Simulation summary

compound & space group & case & theory & γ_surf [J/m^2] \\
\hline
InGaAl2P2Sb2 & Cm & (010) surface, 8.3 Å film & PET-OMAD-S (machine-learned potential) & 0.49 \\